Within AM05, RhIn2 in I4/mcm is found to have a density of states within about 0.4 eV of the Fermi level of 0.497 states/eV per atom.

Sc2VPd3 in P2/m, #10 was studied in DFT-PBEsol, where its density of states within about 0.4 eV of the Fermi level equals 0.901 states/eV per atom, its spin polarisation near the Fermi level equals 28.52 %, its highest zone-centre vibration of the computed cell equals 245.7 cm⁻¹ and its largest spin moment on one atom equals 2.210 μB.

Within r2SCAN+rVV10, Ir2CrGaO8 in Immm is found to have a density of states within about 0.4 eV of the Fermi level of 0.353 states/eV per atom, a spin polarisation near the Fermi level of -4.93 % and a largest spin moment on one atom of 2.457 μB.

Within MS-PBEl, Ca4Pt2FeNiN2 in I4/mmm, #139 is found to have a density of states within about 0.4 eV of the Fermi level of 0.290 states/eV per atom, a spin polarisation near the Fermi level of 34.28 % and a largest spin moment on one atom of 2.279 μB.

Ag5PdSn2 in I4/mmm was studied in DFT-r2SCAN, where its density of states within about 0.4 eV of the Fermi level equals 0.334 states/eV per atom and its highest zone-centre vibration of the computed cell equals 161.7 cm⁻¹.

CaAgCuSi2 in F222, #22 was studied in LAK, where its density of states within about 0.4 eV of the Fermi level equals 0.290 states/eV per atom.

Within r2SCAN-L, ZrMoN2 in P312 (on the lattice of TiMoN2) is found to have a density of states within about 0.4 eV of the Fermi level of 0.292 states/eV per atom.

Ir3Sn2Pb in R32, #155 was studied in N12, where its density of states within about 0.4 eV of the Fermi level equals 0.454 states/eV per atom.

Hf4TaW3Si4 in I-42m, #121 (-1.5% biaxial strain in the (001) plane) was studied in DFT (LDA) (remark: doubtful), where its density of states within about 0.4 eV of the Fermi level equals 0.467 states/eV per atom.

Ta10CoRh in I4/mmm, #139 was studied in DFT-PBEsol, where its density of states within about 0.4 eV of the Fermi level equals 0.904 states/eV per atom, its shear modulus (Hill average) equals 56.75 GPa, its Young's modulus (Hill average) equals 156.8 GPa, its highest zone-centre vibration of the computed cell equals 189.9 cm⁻¹, its energy of mixing from Ta5Rh and Ta5Co in the P4/mmm structure equals 5.432 meV/atom and its Poisson's ratio (Hill average) equals 0.381.

Within DFT-PBEsol, Sc3LaAl8 in P3m1 is found to have a density of states within about 0.4 eV of the Fermi level of 0.613 states/eV per atom, a shear modulus (Hill average) of 59.47 GPa, a Young's modulus (Hill average) of 144.1 GPa, an elastic constant C11 of 169.9 GPa, an elastic constant C12 of 45.42 GPa and an elastic constant C13 of 45.81 GPa.

Ti3RuRh2 in P4/mmm, #123 was studied in vdW-DF-C09, where its density of states within about 0.4 eV of the Fermi level equals 1.111 states/eV per atom.

Within HSEsol, Ta3NbSe8 in R-3m is found to have a density of states within about 0.4 eV of the Fermi level of 0.415 states/eV per atom.

TiAgGa in Amm2, #38 was studied in MS-B86bl, where its density of states within about 0.4 eV of the Fermi level equals 0.700 states/eV per atom.

SrCu2O3 in Pmmn, #59 was studied in BEEF-vdW, where its density of states within about 0.4 eV of the Fermi level equals 0.327 states/eV per atom.

Within rVV10, LiSeS7 in Cm, #8 is found to have a density of states within about 0.4 eV of the Fermi level of 0.269 states/eV per atom, a highest zone-centre vibration of the computed cell of 651.8 cm⁻¹ and an energy of mixing from LiSe8 and LiS8 in the C2/m structure of -1.561 meV/atom.